{"compound": "Ta2Ge", "space_group": "I4/mcm", "system": "partner: Cu(001), face: (0 0 1)", "method": "a learned potential, on a structure that it relaxed and DFT didn't", "interfacial work of adhesion to (001)-oriented copper, with both relaxation and energies from an ML potential rather than DFT [J/m²]": 3.88, "wetting ratio Wad/2γ with Cu(001) (ML potential at its own optimized geometry, not DFT-optimized)": 1.02}
{"compound": "vertical SnSe2/PtTeSe heterostructure of monolayers", "method": "r2SCAN+rVV10 with HSE06 band edges", "Ec(SnSe2) - Ec(PtTeSe) [eV]": -0.559}
{"compound": "Fm-3m Ar(110) on R3m InGaZnO4(11-20)", "method": "r2SCAN+rVV10 with HSE06 band edges", "Ev(Ar) - Ev(InGaZnO4) [eV]": -4.04, "Ec(Ar) - Ec(InGaZnO4) [eV]": 3.39}
{"compound": "KCl(100)/Cu3AsS4(110)", "method": "r2SCAN+rVV10", "work of separation [J/m²]": 0.201, "shortest interfacial contact distance [Å]": 3.19, "interface dipole (ID) [eV]": -0.319}
{"compound": "ZnTe(110)/Na2Te(110)", "method": "r2SCAN+rVV10", "work of separation [J/m²]": 0.328, "shortest interfacial contact distance [Å]": 2.71, "interface dipole (ID) [eV]": 1.14}
{"compound": "Xe(110)/cubic CdSe(110)", "method": "r2SCAN+rVV10", "work of separation [J/m²]": 0.223, "shortest interfacial contact distance [Å]": 3.50, "interface dipole (ID) [eV]": -0.527}
{"compound": "Cs(110)/V2AlC(0001), coincidence cell 2", "method": "r2SCAN+rVV10", "work of separation [J/m²]": 0.995, "shortest interfacial contact distance [Å]": 3.30, "work function of Cs minus that of V2AlC [eV]": -2.74}
{"compound": "orthorhombic palladium hafnium oxide (PdHf3O8)", "space_group": "Pnc2", "method": "DFT-r2SCAN", "ρ [g/cm^3]": 9.05, "decomposition energy (negative if stable) [meV atom⁻¹]": 55, "cohesive energy (E_coh) [eV per atom]": 6.73}
{"compound": "Pt(111) bonded to ZnO(10−10)", "method": "r2SCAN+rVV10", "film–substrate separation [Å]": 2.16}
{"compound": "monoclinic ordered Ge0.25Si0.75O2", "space_group": "C2", "method": "DFT-HSE06", "calculated Eg (direct) [eV]": 6.84}
{"compound": "Cmcm CaSO4(100) on P42/mnm SnO2(110)", "method": "r2SCAN+rVV10", "work of separation [J/m²]": 0.564, "shortest interfacial contact distance [Å]": 2.26, "interface dipole (ID) [eV]": -0.682}
{"compound": "tetragonal ZrO2(001) on Sc2O3(100)", "method": "r2SCAN+rVV10 with HSE06 band edges", "Ev(ZrO2) - Ev(Sc2O3) [eV]": -0.579, "Ec(ZrO2) - Ec(Sc2O3) [eV]": -0.572}
{"compound": "ZrB2(0001)/AlN(0001)A", "method": "r2SCAN+rVV10", "shortest interfacial contact distance [Å]": 2.07, "interface dipole (ID) [eV]": -0.653}
{"compound": "Y4C5(110)/Si(111) interface", "method": "r2SCAN+rVV10 with HSE06 band edges", "remark": "this method failed a lab check: a barrier's change between two metals on one substrate", "electron Schottky barrier [eV]": 0.631, "hole Schottky barrier [eV]": 0.484}
{"compound": "ZrSiO4(100) on YPO4(100)", "method": "r2SCAN+rVV10 with HSE06 band edges", "Ev(ZrSiO4) - Ev(YPO4) [eV]": 0.0690, "Ec(ZrSiO4) - Ec(YPO4) [eV]": -1.31}
{"compound": "Hf2Si(101)/ZnSiN2(010) interface", "method": "r2SCAN+rVV10 with HSE06 band edges", "remark": "this method failed a lab check: a barrier's change between two metals on one substrate", "electron Schottky barrier [eV]": 2.35, "hole Schottky barrier [eV]": 2.53}
{"compound": "triclinic Sn3Zn4CdHg3PbO16", "space_group": "P1", "system": "(001) facet", "method": "DFT-r2SCAN", "remark": "may be polar", "surface energy [J/m²]": 0.9}
{"compound": "TaB2(0001)/4H SiC(0001)A", "method": "r2SCAN+rVV10", "shortest interfacial contact distance [Å]": 2.29, "interface dipole (ID) [eV]": 1.24}
{"compound": "rhombohedral In3ClF2", "space_group": "R3", "system": "carriers: holes", "method": "DFT-HSE06", "HSE06 hole effective mass along the lightest direction [m₀]": 0.75, "HSE06 hole effective mass along the heaviest direction [m₀]": 1.05, "m*_DOS,h (HSE06) [m₀]": 1.20, "assured m*_DOS,h (HSE06) [m₀]": 1.20, "HSE06 hole complexity factor": 1.5, "assured p-type complexity factor at the HSE06 level": 1.5}
{"compound": "P63/mmc V2AlC(0001) on P-3m1 Ag2BaS2(0001)", "method": "r2SCAN+rVV10", "shortest interfacial contact distance [Å]": 2.36, "interface dipole (ID) [eV]": 1.36}
{"compound": "TiO2(101) (I4_1/amd) on K2Pt(110)", "method": "r2SCAN+rVV10 with HSE06 band edges", "Ev(TiO2) - Ev(K2Pt) [eV]": -2.38, "Ec(TiO2) - Ec(K2Pt) [eV]": -0.615}
{"compound": "Fm-3m NaBr(100) on R-3m Tl2O(0001)", "method": "r2SCAN+rVV10", "work of separation [J/m²]": 0.230, "shortest interfacial contact distance [Å]": 3.81, "interface dipole (ID) [eV]": -0.0736}
{"compound": "Cmcm Pd3Te2(010) on Pm-3m SrTiO3(100)", "method": "r2SCAN+rVV10", "remark": "this method failed a lab check: work of separation", "work of separation [J/m²]": 1.08}
{"compound": "F-43m ZnS(110) on I41/amd HfSiO4(101)", "method": "r2SCAN+rVV10 with HSE06 band edges", "Ev(ZnS) - Ev(HfSiO4) [eV]": 2.21, "Ec(ZnS) - Ec(HfSiO4) [eV]": -1.67}
{"compound": "hexagonal GaN(11-20) on GaP(110), coincidence cell 2", "method": "r2SCAN+rVV10 with HSE06 band edges", "Ev(GaN) - Ev(GaP) [eV]": -1.19, "Ec(GaN) - Ec(GaP) [eV]": -0.207}
{"compound": "Na2O(110) on Cu3NbS4(110)", "method": "r2SCAN+rVV10 with HSE06 band edges", "Ev(Na2O) - Ev(Cu3NbS4) [eV]": -0.406, "Ec(Na2O) - Ec(Cu3NbS4) [eV]": 0.608}
{"compound": "Pt(100)/AlInAs2(001) [zincblende (100)]", "method": "r2SCAN+rVV10", "shortest interfacial contact distance [Å]": 2.43, "interface dipole (ID) [eV]": 1.80}
{"compound": "cubic HfO2(110)/P2O5(100)", "method": "r2SCAN+rVV10", "work of separation [J/m²]": 0.469, "shortest interfacial contact distance [Å]": 2.28, "interface dipole (ID) [eV]": 0.822}
{"compound": "Pnma CaSnO3(001) on F-43m GaAs(110)", "method": "r2SCAN+rVV10 with HSE06 band edges", "Ev(CaSnO3) - Ev(GaAs) [eV]": -3.69, "Ec(CaSnO3) - Ec(GaAs) [eV]": -0.786}
{"compound": "NaCl(100)/PrOI(001)", "method": "r2SCAN+rVV10", "work of separation [J/m²]": 0.243, "shortest interfacial contact distance [Å]": 3.21, "interface dipole (ID) [eV]": 0.0568}
{"compound": "Mg2Ir2B", "space_group": "Immm", "system": "species: Mg, start: crystal", "method": "DFT-PBEsol", "exothermicity of the reaction with Mg(s) [eV per Mg atom]": 0.05, "mass of Mg taken up in step 1 relative to initial sample mass [%]": 28.9}
{"compound": "vertical PtTeS/MoSeS heterostructure of monolayers", "method": "HSE06 with r2SCAN's spin-orbit shift", "calculated energy gap of MoSeS [eV]": 1.94, "calculated energy gap of PtTeS [eV]": 1.23}